{"formula": "CsIF2", "sg": "No. 194", "xc": "vdW-DF3-opt1", "direction-averaged hole mass m_h (harmonic mean) [mₑ]": 1.774}
{"formula": "Ti3WPd2", "sg": "No. 65", "xc": "DFT-r2SCAN", "remark": "without LO-TO splitting", "highest Γ-point phonon frequency [cm-1]": 261}
{"formula": "RbAuF6", "sg": "No. 166", "case": "same cell size and shape as CsAuF6", "xc": "DFT (LDA)", "remark": "without LO-TO splitting", "highest Γ-point phonon frequency [cm-1]": 622}
{"formula": "Rh3Zn2Sb", "sg": "P-3m1", "xc": "r²SCAN+SOC", "E_form [eV atom⁻¹]": -0.47}